Task: estimate the rigid-ion Morse (force field) result for orthorhombic TiSi2O6 in C222, No. 21 (remark: without LO-TO splitting).
Answer: ω_max(Γ) 1065 1/cm